Computed values

At the harmonic transition-state theory on RPBE//rev-vdW-DF2 level, the bond-breaking step MoOCl4* → MoCl4* + oxygen adatom on molybdenum (321) with a preadsorbed NH density of 10.8 nm⁻² (in-plane cell area 1.11 nm²) (remark: the layer rearranges into a higher form than its reference, and a lower one may exist; a pose with a barely broken bond is lower; an adsorbed state may be short-lived; only an estimate, as no saddle converged; may be too fast, as any rise to the separated fragments isn't counted) shows a decadic logarithm of the forward rate coefficient in s⁻¹ at 200 °C of 7.3, a decadic logarithm of the forward rate coefficient in s⁻¹ at 300 °C of 8.2 and a decadic logarithm of the forward rate coefficient in s⁻¹ at 400 °C of 8.9. According to r²SCAN, an O atom (bonded to 2 Ga and 1 Zn; 2.95 Å from the defect) at an O vacancy holding two H (charge 0; as two H on metals; the missing O was bonded to 2 Ga and 1 Zn; nearest metals Ga at 1.7 Å, Ga at 1.9 Å, Zn at 2.0 Å, Zn at 3.0 Å and Ga at 3.1 Å) in a-GaZnO (Ga:Zn = 2:1) (remark: not checked against measurements; a learned potential made the glass; with the core hole its sign may differ) has an initial-state chemical shift of the O 1s binding energy from its mean in the defect-free film of -0.04 eV and an initial-state O 1s core-level binding energy shift relative to the same atom in the defect-free structure of 0.02 eV. At the r²SCAN level, a complex of Zn-site Li and Se-site Cl in SeZn (charge 0, C3v symmetry, local vibrational mode: the 2nd highest of 2) shows a harmonic vibrational frequency of 319 cm-1, a harmonic vibrational frequency (64-site supercell, single k-point) of 315 cm-1 and a harmonic mode frequency ω (defect Li as ⁶Li instead of ⁷Li) of 342 cm-1. According to DD-PBE0 on HSE06 geometries, a complex of Si-site P and Si-site P in sinoite (N2OSi2) (charge +1, spin 1/2, about C1 symmetry, nucleus: Si with 1 O at 1.61 Å and 3 N at 1.71 to 1.75 Å, 3.01 Å from the atom with the most spin) (remark: this charge is never the stable one) has an atomic spin population (Voronoi partitioning) of 0.009 electrons. At the rev-vdW-DF2 level, Pt(CH3)(CO)2 adsorbed on the Pt(111) surface (remark: a ligand is bound by another atom than usual) shows a d_min(Pt_ads-Pt_surf) of 2.73 Å, a minimum bond length from adsorbed-species carbon to surface platinum of 2.04 Å, a maximum Pt–C bond distance in the adsorbate of 2.06 Å, a maximum C–H bond distance in the adsorbate of 1.10 Å, a maximum C–O bond distance in the adsorbate of 1.23 Å and a Pt–O bond distance in the adsorbate of 2.33 Å. At the rev-vdW-DF2 level, Si2Cl6 adsorbed on Si-terminated IrSi(011) (axes b < a < c) precovered with 5.1 F per nm² (in-plane cell area 1.57 nm²) shows a net atoms-in-molecules (AIM) charge of the adsorbate of 0.10 e, a ΔΦ_ads of -0.40 eV and a largest harmonic frequency of the adsorbed species of 584 cm-1. At the r2SCAN+rVV10 on rescaled rev-vdW-DF2 geometries level, out-diffusion of P at the γ-TiAl(110) surface terminated by Al (indices of the four-atom cell, 1.5 P atoms/nm², from its most stable site 2.15 to 5 Å deep to that up to 2.15 Å deep) (remark: not checked against measurements; the slab may have a lower magnetic state; metastable, as a structure with a displaced host atom lies over 1 eV lower; a whole plane shifted sideways, so it may depend on the slab's size; not the effective barrier, as the route passes a lower minimum that would trap the atom) shows an ETS − EIS without zero-point energy of 1.57 eV. According to r2SCAN+rVV10//rev-vdW-DF2, the reaction AlH(CH3)2* → AlH(CH3)* + CH3* on Al-terminated Al3Ti(110) precovered with 8.6 Br per nm² (1.4 nm² cell) (remark: the same calculation in rev-vdW-DF2 missed its lab check on clean surfaces' barriers; the layer has a lower arrangement that the search missed; the barrier may be far too high, as the path may not begin at the reactant's lowest pose; the surface itself rearranges; counts from the reactant's rearranged layer; may include a further rebuilding of the surface; only an estimate, as no saddle converged; it binds differently on the clean surface; the clean surface's value is doubtful) has a ΔEa,app (covered − clean), with gas-phase reference states of 2.22 eV. According to RPBE//r2SCAN+rVV10, the etch step (*N)SiF3 + HF(g) → *NH + SiF4(g) (HF breaking the last Si-N back bond, with a neighbouring group of the surface as the proton's relay; once the site has reacted with 2 HF; the site also has a dative bond to *NH2) on β-Si3N4(10-10) surface with 4.5 NH2 groups and 4.5 NH groups per nm² (simulation cell of 1.32 nm²) (remark: r2SCAN+rVV10 missed its lab check on barriers) has an E_act (adsorbed reactants → TS) of 1.41 eV, an ETS (relative to separated reactants) of 1.00 eV, a reverse barrier height measured from the adsorbed product state of 1.84 eV and an overall activation energy (maximum energy rise from any state to any later state, desorption included) of 1.41 eV. At the LAK on r2SCAN geometries level, an H atom (neighbours Ga at 1.58 Å (which has 3 O), Ga at 1.93 Å (4 O); nearest O at 2.52 and 2.67 Å) at an O vacancy holding one H (charge -1; as H on metal; the missing O was bonded to 1 In and 2 Ga; nearest metals Ga at 1.8 Å, Ga at 2.0 Å, In at 2.5 Å, Zn at 3.3 Å and Ga at 3.4 Å) in amorphous 1:4:1 indium-gallium-zinc oxide (remark: such values missed their lab check, which had only other elements; a learned potential made the glass; it may ionize in a larger cell; metals trap two of the electrons, and in HSE06 such forms are almost never as stable as charge +1) shows a ²H quadrupolar coupling constant (C_Q) of 0.094 MHz and an electric-field-gradient (EFG) asymmetry η of 0.09. According to r2SCAN with half a core hole, an O atom (neighbours Ga at 1.85 Å (which has 4 O), Zn at 2.00 Å (3 O), In at 2.05 Å (5 O), Zn at 2.42 Å (6 O); 2.78 Å from the defect) at an O vacancy (charge 0; the missing O was bonded to 1 In and 2 Zn; nearest metals Zn at 1.7 Å, Zn at 1.8 Å, In at 1.8 Å, In at 3.2 Å and Ga at 3.5 Å) in amorphous 3:1:2 indium-gallium-zinc oxide (remark: such values missed their lab check; a learned potential made the glass) has a change in oxygen K-edge X-ray absorption onset energy from that of the same atom without the defect of -0.23 eV and an O K-edge NEXAFS centroid shift referenced to the same atom without the defect of -0.22 eV. According to rev-vdW-DF2//r2SCAN+rVV10, the etch step (*O)3Si(OH) + HCl(g) → (*O)2SiCl(OH) + *OH (HCl breaking the Si-O back bond) on α-quartz SiO2(10-10) with 7.6 vicinal silanols per nm² (1.31 nm² cell) (remark: r2SCAN+rVV10 missed its lab check on barriers) has an E_act (adsorbed reactants → TS) of 2.05 eV, an ETS (relative to separated reactants) of 1.67 eV and a backward barrier of 0.59 eV. At the r2SCAN on HSE06 geometries level, Sc on Hf's site next to Zr on Hf's site in monoclinic HfO2 (P21/c) (charge +1, spin 1, about C1 symmetry, nucleus: Sc with 7 O at 2.11 to 2.21 Å, part of the defect, 2.16 Å from the atom with the most spin) shows an atomic spin population (Voronoi partitioning) of -0.018 electrons. At the r²SCAN level, a freestanding 0.62 nm thick membrane with (110) surface orientation, made of CoSi (P2_13, no. 198) (12 atomic layers, Si-terminated on both faces and cut 0.58 Å above the next Co/Si layer, with an ordered H adlayer of 3.7 atoms/nm² on the top face) (remark: magnetic here, unlike the bulk, perhaps spuriously; functionals differ widely on its moments) shows a DOS(EF) normalised by the number of atoms in the conductor of 0.140 states/(eV atom). According to GGA-PBEsol, Sn_4 cluster on the clean RuO2(110) surface (lowest-energy geometry found, no chemical reaction with the support) (remark: the same calculation in r2SCAN+rVV10 missed its lab check; the slab's magnetism may be an artefact) has an energy gain per atom on clustering of isolated adatoms (positive if clustering is favorable) of -0.04 eV, an adatom detachment energy (one atom, final state an isolated adatom) of -0.03 eV and an E_2 + E_2 − EN (adsorbed clusters, N the total number of atoms) of -0.22 eV. At the PBEsol on r2SCAN geometries level, a single interstitial Zr atom in a-Pd80Si20 (largest interstitial voids as initial sites, relaxed, arithmetic mean over sites) (remark: the same calculation in r2SCAN missed its lab check; a learned potential made the glass; other atoms move most in some hops; single hops understate the barrier to diffusion) shows a lowest barrier for a single hop of 0.95 eV. According to HSE, an O atom in an interstitial position near the boundary between monoclinic HfO2(001) and amorphous SiO2 (6.3 Å into the monoclinic HfO2 from interface 1, bonded to 3 Hf + 1 O at charge +2, bonded to 3 Hf at charge -2) (remark: one site in one model; shallow levels aren't counted; the defect moves or rebonds away from this site; its depth differs with its charge) has a stable charge state with the Fermi level at the VBM of monoclinic HfO2 of 2 e and a thermodynamically stable charge q with EF at EC of monoclinic HfO2 of -2 e. At the r²SCAN level, O-site vacancy in amorphous quaternary In–Ga–Zn–O, In:Ga:Zn = 10:1:1 (Fermi level at the conduction band edge, relative to ½O2) (remark: a learned potential made the glass; not checked against measurements) shows a standard deviation across samples of the minimum formation energy over all sites, charge +2 of 0.19 eV. At the HSE06 + one-dimensional multiphonon theory level, a complex of an interstitial O atom and a native C interstitial in 4H-CSi (P6_3mc, no. 186) (spin state with total moment 1 μB for defect charge -1 and 0 μB for defect charge -2) (remark: such values missed their lab check badly, and real capture can be far faster) shows a direct NMP electron capture cross section, 300 K, charge state -1 of 2.4e-19 cm², a direct NMP electron capture cross section, 150 K, charge state -1 of 4.2e-22 cm², a direct NMP electron capture cross section, 450 K, charge state -1 of 3.2e-18 cm², a Cn (300 K, direct multiphonon capture, defect charge q = -1 before capture) of 4.7e-12 cm³/s and an apparent activation energy for thermally activated electron capture, from σn(T) near 300 K, capture at charge -1 of 0.19 eV. At the r2SCAN on HSE06 geometries level, a complex of an interstitial H atom and Al-site Hf in α-Al2O3 (R-3c, no. 167) (charge +1, spin 1/2, about C1 symmetry, nucleus: O with 3 Al at 1.85 to 2.00 Å and 1 Hf at 1.99 Å, 2.33 Å from the atom with the most spin) (remark: this charge is never the stable one) shows an electric quadrupole interaction constant eQV_zz/h of O-17 of 2.40 MHz and an atomic spin population (Voronoi partitioning) of 0.022 electrons. According to LDA, polar orthorhombic (Pca21) ZrO2 with La on 3.12% of the cation sites and V on 3.12% of the cation sites (zero external stress, random alloy modelled by one Zr30LaVO64 SQS) (remark: not checked against measurements) has an ε∞ (mean) of 5.62. At the HISS level, a complex of O-site N and Zn-site Li in GaInO4Zn (P2/m, no. 10) (ordered cation arrangement, O site bonded to 2 Ga and 2 Zn at 2.03 Å on average, net magnetization 1 μB (q = +1), 0 μB (q = 0)) (remark: one charge is never the lowest (negative U); such values missed their lab check) shows a photon energy of vertical emission on electron capture at charge +1, if radiative of 0.15 eV, a vertical optical ionization energy, electron to the conduction band, initial charge state 0 of 3.41 eV, a vertical emission energy for radiative hole capture at charge state 0 of 0.63 eV and an E_opt (vertical), hole photoionization to the valence band from charge +1 of 3.89 eV. At the level of a mean-field microkinetic model on optB88-vdW//rev-vdW-DF2 (worse than guessing on published processes), thermal ALD of NiAl on Al-terminated NiAl(100) from Ni(iPr-dad)2, then Al(CH3)3, then H2 (doses: 10 Pa for 2 s then 100 Pa for 10 s then 100 Pa for 10 s, with 5 s purges, iPr-dad: 1,4-diisopropyl-1,4-diazabutadiene) (remark: this model missed its lab check; the model has no sink for the precursor's carbon, so any that stays limits growth; no growth of NiAl, with solid C favoured; that may be false, as this functional puts deposition too far uphill) shows a net growth per cycle (GPC) of Al at 200 °C of 0.0058 atoms/nm², a net growth per cycle (GPC) of Ni at 200 °C of 0.0056 atoms/nm², a net growth per cycle (GPC) of Al at 300 °C of 0.00 atoms/nm² and a net growth per cycle (GPC) of Ni at 300 °C of 0.00 atoms/nm². According to r²SCAN, substitutional Cr on the Al site at the Σ3 (111)[1-10] symmetric tilt grain boundary of CsCl-type RuAl (one impurity atom per 0.62 nm²) (remark: not checked against measurements; the fracture surfaces are metastable) has a Rice-Wang change in cleavage work per impurity atom (negative when embrittling), impurity at its minimum-energy site on either cleaved surface of -0.36 eV, an areal change in separation energy caused by the solute, for the most favorable site on either fracture surface of -0.09 J m-2 and a solute segregation energy to the free surface of RuAl, substitutional bulk reference, most favourable site on either fracture surface (negative favours segregation) of -0.30 eV. According to HSE, the oxygen vacancy with added nitrogen near the interface between GeO2 and (001) germanium (0.4 Å from interface 1 on the amorphous GeO2 side) (remark: one site in one model; this method missed its lab check) has a Fermi-contact term A_iso for N-14, atom of highest spin density, q = 0 of 19.8 MHz. According to HSE, a complex of Ge at a substitutional site and Au at a substitutional site in Si (charge 0, spin 3/2, about C3v symmetry, nucleus: Si with 3 Si at 2.35 Å and 1 Ge at 2.38 Å, 3.96 Å from the atom with the most spin, mean of 3 alike) (remark: the ground state is unsure; the isotropic part lacks core polarization) has an A_iso(²⁹Si) of -3.12 MHz and an axial component b of the ²⁹Si hyperfine tensor (A∥ = a + 2b) of -1.53 MHz. According to DD-r2SCAN, a complex of Zr-site Nb and O-site C in monoclinic O2Zr (energetically preferred configuration in each charge state) (remark: not checked against measurements) has a min eig(Pij), elastic dipole tensor, q = +3, EF − E_VBM = 0 (positive for expansion) of -5.3 eV, a middle of the three eigenvalues of the elastic dipole P, charge state q = +3, Fermi level pinned at the VBM, P > 0 for expansion of 1.5 eV and an elastic dipole tensor, max. principal value (q = +3, EF at VBM, > 0 for expansion) of 7.6 eV. At the RPBE on r2SCAN geometries level, N-site Au in NTa (P-6m2, no. 187) (rich limits from the elemental reference phases or the onset of spontaneous vacancy formation, neglecting secondary compound phases) (remark: not checked against measurements; may not be converged with the cell's size) shows an Au impurity formation energy in the Ta-rich limit, referenced to bulk Au of 9.01 eV and an Au impurity formation energy in the N-rich limit, referenced to bulk Au of 10.90 eV. According to r2SCAN+rVV10, the band of the bend of OH bonded to Si (mixed with the Si-O stretch of OH bonded to Si; motion of the slab's own bonds; one mode per cell) at the reacting site before the step O-H* + Hf(NMe2)4 → O-Hf(NMe2)3* + HNMe2 on Si0.5Ge0.5(100) with every dimer's Si capped by OH and its Ge by H, the OH groups on alternate sides of the row (in-plane cell area of 1.2 nm²) (remark: not checked against measurements; one random arrangement of the alloy) has an integrated IR absorption intensity per cell, polarised along the surface normal of 4.9 km/mol. According to rev-vdW-DF2, Ta_W in freestanding 1L WS2 (2H phase, biaxial strain ε = +4%) (remark: such values missed their lab check) has an E(0/-1) - E_VBM of 0.46 eV, an E_CBM - E(0/-1) of 0.54 eV and an ε(0/-1) vs. vacuum of -5.27 eV. At the r2SCAN+rVV10 level, the etch step Br2(g) → Br (on 1 O) + Br (on 2 In) (Br2 breaking its Br-Br bond) on clean bixbyite In2O3(111) surface (simulation cell of 1.78 nm²) (remark: charges from the smooth valence density) shows a combined Bader charge at the saddle point of the atoms originally in the gas phase of -0.28 e and a summed Bader partial charge of the atoms supplied by the gas (after reaction, before product desorption) of -0.33 e. According to harmonic transition-state theory on optB88-vdW//rev-vdW-DF2, CH3C(C)O* → CH3CC* + O* (MnP-type RhSi(011), b < a < c, Si-terminated, precovered with 15.2 Si nm⁻²) (in-plane cell area 1.58 nm²) (remark: the same calculation in rev-vdW-DF2 missed its lab check on clean surfaces' barriers; the surface itself rearranges; the barrier may be too high, as the path starts above the reactants' lowest state) has a decadic logarithm of the forward rate coefficient in s⁻¹ at 200 °C of 1.1, a decadic logarithm of the forward rate coefficient in s⁻¹ at 300 °C of 3.1 and a decadic logarithm of the forward rate coefficient in s⁻¹ at 400 °C of 4.6.